Simulation summary

Calculations on a neutral phosphorus vacancy (V_P) (site 1 of 2) in monoclinic Al5P3As2 in #5 (30-atom cell) with DD-r2SCANH yield a theoretical gap between filled and empty levels of 1.041 eV, a net spin moment of the cell of 0.999 μB and a largest spin moment on one atom of 0.068 μB.
With LDA+SOC, we obtain for a neutral Au vacancy in AgAuSn in F-43m (24-atom cell) a density of states within about 0.4 eV of the Fermi level of 0.399 states/eV per atom.
With PET-MAD-S 1.6 (machine-learned potential), we obtain for monoclinic TaNb2W8 in #12 a shear modulus (Hill average) of 99.68 GPa, a Young's modulus (Hill average) of 256.7 GPa, a Poisson's ratio (Hill average) of 0.288, a longitudinal speed of sound in a polycrystal of 4.458 km/s, a transverse speed of sound in a polycrystal of 2.433 km/s and an elastic Debye temperature of 317.5 K.
With PET-OMat-S (machine-learned potential), we obtain for tetragonal Co5Si in #123 an elastic constant C44 of 146.1 GPa, a Poisson's ratio (Hill average) of 0.301, a longitudinal speed of sound in a polycrystal of 6.222 km/s, a transverse speed of sound in a polycrystal of 3.317 km/s and an elastic Debye temperature of 498.8 K.
With r2SCAN+SOC, we obtain for substitutional gallium on the iridium site (Ga_Ir) in A15 Mo3Ir (1 in 8) a density of states within about 0.4 eV of the Fermi level of 0.953 states/eV per atom.
Calculations on a tetragonal Y4NbN5(100) slab in #79 (11.2 Å film) with DFT (PBEsol) yield a work function of 2.1 eV.
With vdW-DF3-opt2, we obtain for a tetragonal Hf2Ti4In2C(101) slab in #139 (9.8 Å film) a density of states within about 0.2 eV of the Fermi level of 1.306 states/eV per atom.
Calculations on tetragonal Ba3EuH4Cl4 in #107 with DFT (r2SCAN) yield a volume of 22 Å³ per atom.
With DFT (PBEsol), we obtain for a neutral Pt-on-Sc antisite in ScPtPdNi in Pmmm (32-atom cell) a density of states within about 0.4 eV of the Fermi level of 0.931 states/eV per atom, a spin polarisation near the Fermi level of -11.37 %, a net spin moment of the cell of 2.09 μB and a largest spin moment on one atom of 0.199 μB.
Calculations on substitutional phosphorus on the oxygen site (P_O) in ilmenite-type LN (1 in 24) with r2SCAN+rVV10 yield a substitution energy of 6.9 eV.
Calculations on a tetragonal CaNiPN(100) slab in #129 (7.2 Å film) with DFT (r2SCAN) yield a mean distance to the nearest neighbour of 1.942 Å, a distance between the film's outermost nuclei of 5.579 Å and a shortest distance between two atoms of 1.609 Å.
With DFT (r2SCAN), we obtain for an orthorhombic CuGe2As3(100) slab in #44 (4.0 Å film) an ionization energy of 4.8 eV.